First-principles data

| Compound | System | Functional | Remark | Result |
|---|---|---|---|---|
| hydroxyl-covered monoclinic HfO₂(1̄11) with OH densities of 2.3 nm⁻² (terminal) and 2.3 nm⁻² (bridging) | surface O atom (bonded to H and Hf, and to C of the adsorbate; 0.3 Å above the adsorbate-free surface's top heavy atom) beside intact adsorbed acetone, coverage 0.76 × 10¹⁴ cm⁻² | PBEsol ΔSCF on r2SCAN+rVV10 geometries | its lab check passed, but had no case like this; a bond of the surface opens | O 1s core ionization energy (relative to the vacuum level of the surface with no adsorbate, calibrated using one experimental peak) 538.11 eV; binding energy offset of the oxygen 1s photoemission peak from the substrate's own peak 2.76 eV |
| dried amorphous SiO₂ surface with strained, exposed Si and a free OH density of 1.4 nm⁻² | O atom (bonded to C, and to Si of the surface) of intact adsorbed acetylacetone (enol), coverage 0.69 × 10¹⁴ cm⁻² | r2SCAN ΔSCF on r2SCAN+rVV10 geometries | its lab check passed, but had no case like this; one small patch, and a learned potential made the glass; the surface is metastable, as it has a lower form; at best metastable, as a reacted form is lower | O 1s core ionization energy (relative to the vacuum level of the surface with no adsorbate, calibrated using one experimental peak) 538.81 eV; binding energy offset of the oxygen 1s photoemission peak from the substrate's own peak 0.64 eV; initial-state component of the O 1s binding energy shift with respect to the substrate line 0.93 eV; final-state relaxation term in BE(O 1s) − BE(substrate O 1s) -0.29 eV |
| hydroxyl-covered (0001) face of alpha-Al₂O₃ bearing 15.3 bridged OH groups per square nanometre | surface O atom (bonded to H and Al, and to Si of the adsorbate; donating 2 H bonds to O; 0.3 Å above the adsorbate-free surface's top heavy atom) beside intact adsorbed SiH2I2, coverage 0.73 × 10¹⁴ cm⁻² | r2SCAN ΔSCF on r2SCAN+rVV10 geometries | its lab check passed, but had no case like this | O 1s core ionization energy (relative to the vacuum level of the surface with no adsorbate, calibrated using one experimental peak) 536.89 eV; binding energy offset of the oxygen 1s photoemission peak from the substrate's own peak 2.65 eV; initial-state component of the O 1s binding energy shift with respect to the substrate line 2.41 eV; final-state relaxation term in BE(O 1s) − BE(substrate O 1s) 0.24 eV |